DFT results

According to HSE06, AlRb3Sb2 [No. 72] has a theoretical Eg (direct) of 1.22 eV.
At the HSE06 level, YKSiS4 [No. 4] shows a theoretical Eg (direct) of 3.92 eV.
According to r2SCAN, PuCaBa2O6 [No. 14] has a theoretical Eg (direct) of 0.76 eV.
According to r2SCAN, B2O3-I has a theoretical Eg (direct) of 7.59 eV.
At the HSE06 level, LuKO2 [No. 166] shows a theoretical Eg (direct) of 5.43 eV.
According to HSE06, PF3 [No. 186] has a theoretical Eg (direct) of 7.59 eV.
At the HSE06 level, K4Au2O [P-62m] shows a theoretical Eg (direct) of 1.66 eV.
According to HSE06, Re3AgSe5 [No. 2] has a theoretical Eg (direct) of 0.98 eV.
At the r2SCAN level, MgCsBr3 [No. 194] shows a theoretical Eg (direct) of 4.94 eV.
At the HSE06 level, HfCs2F6 [No. 225] shows a theoretical Eg (direct) of 9.20 eV, a calculated density of 4.45 g cm⁻³ and a formation energy ΔEcp relative to the most competing phases of 22 meV atom⁻¹.
According to r2SCAN+U, HfFeO3 [No. 9] has a theoretical Eg (direct) of 3.02 eV.
According to HSE06, Cd5Na3K2O5F5 [No. 25] has a theoretical Eg (direct) of 1.61 eV.